At the r2SCAN+rVV10 shifted to the HSE06 gap level, C₁₂H₁₆CuN₂O₈ (space group P1̄, No. 2) shows an absorption threshold for vertical transitions at α = 1 μm⁻¹ of 5.34 eV, a theoretical absorption threshold measured from the band-gap energy of 1.03 eV, an absorption threshold for vertical transitions at α = 10 μm⁻¹ of 6.37 eV, an α_direct at λ = 589 nm of 0.00 per μm and an ideal solar cell efficiency for a 0.5 μm thick absorber with direct absorption only of 0.0 %.